Calculated properties

formula; space group; functional; result
monoclinic Hf₂TiNiPd₃As₄; #6; r²SCAN; "average QTAIM charge of Hf 1.75 e; average QTAIM charge of Ti 1.44 e; average QTAIM charge of Ni -0.16 e; average QTAIM charge of Pd -0.48 e; average QTAIM charge of As -0.83 e"
tetragonal ordered LaSb₀.₈As₀.₂; #139; r²SCAN+rVV10; "average QTAIM charge of La 1.61 e; average QTAIM charge of Sb -1.59 e; average QTAIM charge of As -1.71 e"
rhombohedral Li₃Tl₂; #166; r²SCAN; "average QTAIM charge of Li 0.86 e; average QTAIM charge of Tl -1.29 e"
orthorhombic SrSb₂; #35; r²SCAN+rVV10; "average QTAIM charge of Sr 1.38 e; average QTAIM charge of Sb -0.69 e"
BaMgPdSn2; P4/nmm; r²SCAN; "average QTAIM charge of Ba 1.25 e; average QTAIM charge of Mg 1.40 e; average QTAIM charge of Pd -0.88 e; average QTAIM charge of Sn -0.88 e"
tetragonal Hf₂NiRu; #123; r²SCAN; "average QTAIM charge of Hf 1.49 e; average QTAIM charge of Ni -1.33 e; average QTAIM charge of Ru -1.65 e"
monoclinic La₂IrSn₂; #12; r²SCAN; "average QTAIM charge of La 1.44 e; average QTAIM charge of Ir -1.66 e; average QTAIM charge of Sn -0.61 e"
tetragonal YScPd₆; #123; r²SCAN; "average QTAIM charge of Y 1.73 e; average QTAIM charge of Sc 1.67 e; average QTAIM charge of Pd -0.57 e"
monoclinic Na₂ZnFe(PO₄)₂; #14; r²SCAN+U; "average QTAIM charge of Na 0.89 e; average QTAIM charge of Zn 1.45 e; average QTAIM charge of Fe 1.53 e; average QTAIM charge of P 3.86 e; average QTAIM charge of O -1.56 e"
Zr3V2Ga6; Pmmn; r²SCAN; "average QTAIM charge of Zr 1.33 e; average QTAIM charge of V 0.56 e; average QTAIM charge of Ga -0.85 e"
CaC4O4; I41/amd; r²SCAN; "average QTAIM charge of Ca 1.70 e; average QTAIM charge of C 0.86 e; average QTAIM charge of O -1.29 e"
monoclinic La₈Ir₂Pt₃; #12; r²SCAN; "average QTAIM charge of La 1.19 e; average QTAIM charge of Ir -2.04 e; average QTAIM charge of Pt -1.82 e"
Nb2IrSi2; C2/m; r²SCAN; "average QTAIM charge of Nb 1.10 e; average QTAIM charge of Ir -2.07 e; average QTAIM charge of Si -0.06 e"
rhombohedral Mn₃TeS₈; #166; r²SCAN+rVV10; "average QTAIM charge of Mn 1.33 e; average QTAIM charge of Te 1.38 e; average QTAIM charge of S -0.67 e"
cubic Nb₉Mo₇; #221; r²SCAN; "average QTAIM charge of Nb 0.46 e; average QTAIM charge of Mo -0.59 e"
triclinic TaP₄S₄Cl₅; #2; r²SCAN+rVV10; "average QTAIM charge of Ta 2.52 e; average QTAIM charge of P 0.64 e; average QTAIM charge of S -0.59 e; average QTAIM charge of Cl -0.54 e"